Simulation summary

With PBEsol on r2SCAN+rVV10 geometries, we obtain for free-standing wz-ZnO(0001) (bulk space group P6_3mc, thickness of 7 cation layers) (2×2 cell, with 2 × (OH⁻ added on the positive face and H⁺ added on the negative face), doped with 1 In for Zn and 1 N for O per 36 Å² cell, dopants in the outermost cation layer at the polarization's negative face) (remark: the same calculation in r2SCAN+rVV10 missed its lab check) a segregation energy of In from the film's middle, negative if favorable of -1.029 eV per In.
With HSE06 at r2SCAN's lattice, we obtain for a pair made of a Ga-on-Al substitution and an interstitial H atom (Ga$_\text{Al}$–H$_\text{i}$) in θ-aluminum oxide (charge +1, C1 symmetry, local vibrational mode: the highest of 3, mainly a stretch of O-H) (remark: rough, as the stretch pulls hard on its neighbours) a harmonic vibrational frequency (100-site supercell, single k-point) of 1869 1/cm.
With rev-vdW-DF2, we obtain for atomic hydrogen incorporated interstitially just below the Si-terminated (110) facet of Mo$_{3}$Si (weakest-bound H at 10.3 atoms/nm² (7/cell), most stable site at 2.15–4.3 Å depth, others still adsorbed) (remark: this method missed its lab check on pure metals) a relative energy vs. surface H of 1.07 eV.
With RPBE//r2SCAN+rVV10, we obtain for the reaction Cu* + Cl* + H(Me2amd)(g) → Cu vacancy + Cu(Me2amd)(g) + HCl(g) (Me2amd = N,N'-dimethylacetamidinate) at a top Cu atom (originally bonded to 3 Cl) on (110) CuCl surface (in-plane supercell area: 1.60 nm2) (remark: r2SCAN+rVV10 missed its lab check on which materials etch; the whole slab distorted, so it may not be the real surface) an overall ΔE per removed atom of 2.62 eV.
Calculations on t-phase HfO$_{2}$ (space group P42/nmc) with 6.25 cation% Y and 3.12 cation% Mo (zero pressure, one Hf$_{29}$Y$_{2}$MoO$_{64}$ SQS) with r2SCAN+rVV10 (remark: the cell is held, and may deform if free) yield an average Born effective charge of Y of 4.00 e, an average Born effective charge of Hf of 5.28 e, an average Born effective charge of Mo of 5.81 e and an average Born effective charge of O of -2.61 e.
With r2SCAN, we obtain for an Au atom dissolved interstitially in amorphous Al$_{2}$O$_{3}$ (net charge +3, mean of per-cell minimum-energy sites) (remark: a learned potential made the glass) a Bader charge of Au of 1.15 e and a net spin moment of 0.0 μ_B.
With r2SCAN, we obtain for the 10 non-hydroxyl O atoms (those within 4 Å of the defect) at interstitial H (charge +1; as a hydroxyl; nearest metals Zn at 2.4 Å, Zn at 2.4 Å, Zn at 2.4 Å, Zn at 2.6 Å and In at 2.7 Å) in amorphous 1:1:4 indium-gallium-zinc oxide (remark: not checked against measurements; a learned potential made the glass; includes a lasting rearrangement of the glass; without the cell's charged background, about 0.2 eV higher per unit of positive charge) an average O 1s XPS binding-energy shift (initial-state approximation, referenced to the same atoms without the defect) of 0.06 eV.
Calculations on an O atom (bonded to 2 Ga and 1 Zn; 3.48 Å from the defect) at an O vacancy holding two H (charge 0; as two H on metals; the missing O was bonded to 2 In, 1 Ga and 1 Zn; nearest metals Zn at 2.1 Å, In at 2.2 Å, Ga at 2.3 Å, In at 2.4 Å and In at 3.3 Å) in amorphous 1:2:1 indium-gallium-zinc oxide with r2SCAN (remark: not checked against measurements; a learned potential made the glass; with the core hole its sign may differ) yield an initial-state ΔBE(O 1s) vs. the O mean in the defect-free film of -0.36 eV and an O 1s binding energy shift in the initial-state approximation, relative to the same atom without the defect of -0.20 eV.
Calculations on C on O's site with added H (charge +7; 2.8 Å into the amorphous InGaZn4O7 from the interface; nearest its centre are O at 0.9 Å, C at 1.3 Å and H at 1.3 Å) in a stack of a-Al$_{2}$O$_{3}$/a-InGaZn$_{4}$O$_{7}$ stack with PBEsol on HSE06 geometries (remark: atoms' shifts narrowly missed their lab check; one small model of the interface; includes a wider rearrangement of the stack; an unsure alignment; atoms move off their sites) yield a defect-induced O 1s BE shift in the initial-state approximation (one atom, 3.4 Å from the defect center) of 0.81 eV, a defect-induced Zn 2p BE shift in the initial-state approximation (one atom, 3.6 Å from the defect center) of 0.77 eV, a defect-induced Zn 2p BE shift in the initial-state approximation (one atom, 3.7 Å from the defect center) of 0.83 eV, a defect-induced Zn 2p BE shift in the initial-state approximation (one atom, 4.1 Å from the defect center) of 1.58 eV and a defect-induced Zn 2p BE shift in the initial-state approximation (one atom, 4.2 Å from the defect center) of 0.79 eV.
With rev-vdW-DF2//r2SCAN+rVV10, we obtain for the reaction O-H* + SiH3(NiPr2) → O-SiH3* + HNiPr2 (first ligand exchange) on GaAs(110), with one OH on each top Ga and one H on each top As (1.35 nm² cell) (remark: r2SCAN+rVV10 missed its lab check on barriers) a barrier height referenced to the adsorbed state of 0.65 eV, a transition-state energy relative to the separated reactants of 0.06 eV, a reverse reaction barrier relative to the adsorbed product state of 1.22 eV and an E$_{a}$,overall incl. desorption (largest energy increase from any state to a later one) of 0.65 eV.
Calculations on the aqueous cleavage of the Si-Ge bond of Si(GeH3)3-GeH3 (a cluster model of SiGe) by HF2⁻ with NH4⁺ (3 further explicit waters, etchant at 1 mol/L, its parts already together, direct path with no adduct) with ωB97M-V/SMD//B3LYP-D4 (remark: this method missed its lab check) yield an electronic energy of the pre-reaction complex with respect to the separated reactants of -29.1 kJ mol⁻¹, an electronic energy of the first transition state relative to the separated reactants (Si-F forms, Si-Ge breaks and H transfer) of 53.9 kJ/mol, an E$_{el}$(INT, bond broken, new group on the center) − E$_{el}$(separated reactants) of 45.6 kJ mol⁻¹, a ΔE(TS2, H transfer) relative to separated reactants of 58.5 kJ mol⁻¹ and a ΔE$_{el}$(separated reactants → product complex) of -58.4 kJ mol⁻¹.
With r2SCAN ΔSCF on r2SCAN+rVV10 geometries, we obtain for an O atom (in C12H9Co2O6; bonded to C; O-C 1.14 Å; one of 2 alike) of reacted dicobalt hexacarbonyl tert-butylacetylene (split into C12H9Co2O6 (on Pt) and H (on Pt)) on adsorbate-free Pt(111) (adsorbate coverage of 0.94 per nm²) (remark: its lab check passed, but had no case like this; other products may be lower; a charge-transfer final state, so the main line may lie higher) an O 1s binding energy (referenced to the Fermi level, calibrated to one measured line) of 532.51 eV.
With r2SCAN, we obtain for a Ga atom (bonded to 4 O; 3.08 Å from the defect) at an O vacancy holding two H (charge 0; as two H on metals; the missing O was bonded to 2 Ga and 2 Zn; nearest metals Zn at 1.7 Å, Ga at 2.0 Å, Ga at 2.2 Å, Zn at 2.4 Å and Zn at 3.5 Å) in amorphous GaZnO_x (Ga/Zn = 2/1) (remark: such values missed their lab check; a learned potential made the glass) a C_Q (e²qQ/h) of ⁷¹Ga of -9.4 MHz and an asymmetry parameter η of the electric field gradient tensor of 0.76.
Calculations on a short-circuited metal-insulator-metal stack (metal: Mo(110), insulator: wurtzite Al$_{0.67}$Sc$_{0.33}$N(0001)) (8 cation planes thick, ordered alloy with zigzag chains of the rarer cation, at -1% biaxial strain, bcc Mo strained to fit the film, abrupt single-domain model, at the interface that the polarization points away from) with r2SCAN+rVV10 (remark: not checked against measurements; the electrode is strained by up to 5.3%) yield an areal density of N(film)–Mo(electrode) contacts of 19.7 per nm², a minimum N(film)–Mo(electrode) interatomic distance d$_{min}$ of 2.08 Å, a mean contact distance d(N_film–Mo_electrode) of 2.34 Å, an areal density of Al(film)–Mo(electrode) contacts of 16.0 per nm², a minimum Al(film)–Mo(electrode) interatomic distance d$_{min}$ of 2.63 Å and a mean contact distance d(Al_film–Mo_electrode) of 3.00 Å.
With r2SCAN+rVV10//rev-vdW-DF2, we obtain for the elementary step Ni(CH$_{2}$CHCH$_{2}$)* + O* → Ni(CH$_{2}$CHCH)* + OH* on Ni(111) (remark: the same calculation in rev-vdW-DF2 missed its lab check) a ΔE‡ from the separately adsorbed reactants of 1.04 eV.
Calculations on a pair made of Be at a substitutional site and a vacancy (BeC–VC) in diamond (carbon) (defect charge -2, total spin 1, approximate point group C3v) with DD-PBE0 on HSE06 geometries yield a spin population summed over all Be atoms of -0.01 electrons and a spin population summed over all C atoms of 2.01 electrons.
Calculations on the 36 Ga atoms in amorphous GaZnO_x (Ga/Zn = 1/1) (quenched, defect-free, sample ID 4) with r2SCAN (remark: such values missed their lab check; a learned potential made the glass) yield an absolute gallium-71 quadrupolar coupling C_Q averaged over all gallium atoms of 15.8 MHz, a ⁷¹Ga QCC C_Q (mean magnitude over the 28 atoms with oxygen coordination number 4) of 16.2 MHz and a ⁷¹Ga QCC C_Q (mean magnitude over the 8 atoms with oxygen coordination number 5) of 14.5 MHz.
With HSE06 on r2SCAN geometries, we obtain for an In atom (bonded to 6 O; 2.07 Å from the defect) at an O vacancy (charge +2; the missing O was bonded to 2 In and 2 Zn; nearest metals In at 2.1 Å, Zn at 2.4 Å, In at 2.6 Å, Zn at 2.8 Å and Zn at 2.8 Å) in amorphous 5:1:3 indium-gallium-zinc oxide (remark: such values missed their lab check, which had only other elements; a learned potential made the glass; includes a lasting rearrangement of the glass) a ¹¹⁵In quadrupolar coupling constant C_Q of -281 MHz.
Calculations on tetragonal P42/nmc ZrO$_{2}$ co-doped with Y on 6.25% of cation sites and Cl on 3.12% of anion sites (zero pressure, one Zr$_{30}$Y$_{2}$O$_{62}$Cl$_{2}$ SQS) with HSE06 on r2SCAN+rVV10 geometries (remark: the same calculation in r2SCAN+rVV10 missed its lab check) yield an energy relative to the polar orthorhombic Pca2_1 phase of 29.1 meV per formula unit.
With r2SCAN+rVV10, we obtain for the reaction N2H4 → NH2* + NH2* (dissociative adsorption) on adsorbate-free Cu(110) (1.08 nm² simulation cell) (remark: not checked against measurements) a reactant adsorption energy (negative if bound) of -1.50 eV and an energy change on going from the separated reactants to the product of -3.30 eV.
Calculations on a Si dangling bond (backed by two Ge and one O) near the interface of HfO2/SiO2 on Si0.75Ge0.25(001) strained to Si (0.4 Å into the Si0.75Ge0.25 from interface 4, the lower (001) face of Si0.75Ge0.25 against SiO2, total charge 0, reaction: Si-H + H2S → Si-SH + H2) with r2SCAN (remark: one path at one site in one model; the products have a lower arrangement; not checked against measurements) yield a reverse energy barrier of 1.04 eV and a ΔE$_{rxn}$ of 0.48 eV.
With RPBE//rev-vdW-DF2, we obtain for the reaction SiN(CH3)2* → N(CH3)2* + Si* on Sc/Si-terminated ScSi(010) (axes c < a < b) an energy barrier for the surface reaction from the adsorbed initial state of 0.22 eV.
Calculations on Mo randomly substituted for Ru in ruthenium (P6$_{3}$/mmc) (3.1 defects per 100 lattice sites, static lattice, directionally averaged) with PBEsol + Kubo-Greenwood yield a residual resistivity ρ$_{0}$ of 3.5 uOhm cm and a specific residual resistivity of the defects ρ$_{0}$/c of 1.1 μΩ cm per % of sites.
Calculations on a pair made of a Sr-on-Zr substitution and a Ta-on-Zr substitution (SrZr–TaZr) in monoclinic zirconium dioxide (P2$_{1}$/c) (charge 0, spin 1/2, about C1 symmetry, nucleus: Zr with 7 O at 2.04 to 2.31 Å, 3.91 Å from the atom with the most spin) with PBEsol on HSE06 geometries (remark: this charge is never the stable one) yield a N↑ − N↓ in the atom's Voronoi cell of 0.008 electrons.
With r2SCAN, we obtain for a vacancy of Te in ZnTe (F-43m) (net spin 1 μB at charge +1 and 0 μB at charge 0) (remark: one charge is never the lowest (negative U); from an extrapolated curve; such values missed their lab check) a Franck–Condon energy E$_{FC}$ in final charge state +1, from the ground-state geometry of initial charge state 0 of 0.67 eV.
Calculations on an interstitial Ge atom (Ge$_\text{i}$) in Ti$_{2}$AlC (P6$_{3}$/mmc) with PBEsol on r2SCAN geometries (remark: not checked against measurements) yield a solution energy of Ge relative to bulk Ge of 0.14 eV.
With r2SCAN, we obtain for a Ga atom (bonded to 4 O; to 5 O without the defect; 2.52 Å from the defect) at an O vacancy (charge 0; the missing O was bonded to 1 In and 2 Ga; nearest metals In at 1.5 Å, Ga at 1.8 Å, Ga at 2.5 Å, Ga at 3.0 Å and Ga at 3.6 Å) in amorphous InGaO_x (In/Ga = 1/1) (remark: not checked against measurements; a learned potential made the glass; with the core hole its sign may differ) an initial-state ΔBE(Ga 1s) vs. the Ga mean in the defect-free film of 0.49 eV and a Ga 1s binding energy shift in the initial-state approximation, relative to the same atom without the defect of 0.38 eV.
Calculations on a surface N atom (bonded to 2 H and Hf, and to Sn of the adsorbate; 0.5 Å above the adsorbate-free surface's top heavy atom) beside reacted Sn(NMe2)4 (turned into C8H25N4Sn (with H from the slab, on Hf and N)) on aminated m-HfO$_{2}$(001) with 3.8 bridging NH$_{2}$/nm² and 3.8 bridging OH/nm² (adsorbate coverage of 0.95 per nm²) with r2SCAN ΔSCF on r2SCAN+rVV10 geometries (remark: its lab check passed, but had no case like this; the surface is metastable, as it has a lower form; other products may be lower) yield a N 1s binding energy (referenced to the vacuum level of the adsorbate-free surface, calibrated to one measured line) of 402.50 eV.
With HSE06 on r2SCAN+rVV10 geometries, we obtain for W-substituted anatase TiO$_{2}$ with 2 of the Ti atoms replaced and 1 removed in every 16 formula units (stress-free C2 structure, lowest-energy arrangement identified) (remark: not checked against measurements) a computed E$_{g}$ of 3.43 eV.
Calculations on Al on Sn's site next to Al on Sn's site in rutile SnO2 (P42/mnm) (charge -1, spin 1/2, about Cs symmetry, nucleus: O with 1 Al at 1.97 Å and 2 Sn at 2.07 to 2.08 Å, 2.79 Å from the atom with the most spin, mean of 2 alike) with r2SCAN on HSE06 geometries (remark: in a test radical the isotropic part was over 25% off the all-electron value) yield a Fermi contact hyperfine coupling a$_{iso}$ of ¹⁷O of -5.84 MHz and an axial component of the ¹⁷O hyperfine tensor, (A∥ − A$_{iso}$)/2 of -6.17 MHz.
Calculations on an isolated Fe adatom at the B-type step (triangular microfacet) on Hf(0001) with r2SCAN+rVV10 (remark: the adatom is metastable, as it's lower once it enters or rearranges the surface; functionals disagree on its spin; the slab's magnetism may be an artefact) yield a ΔE(terrace → step foot) of -0.716 eV.
With r2SCAN, we obtain for interstitial O next to interstitial O in β-Si3N4 (P63/m) (net spin 0 μB at charge -2 and 1 μB at charge -3, in a metastable form at charge -2) (remark: a lower electronic state was found; one charge is never the lowest (negative U); the pair isn't bound at some charges; from an extrapolated curve; such barriers missed their lab check, and real ones can be far lower) a classical electron capture barrier at charge -2 from the configuration coordinate diagram of 0.12 eV.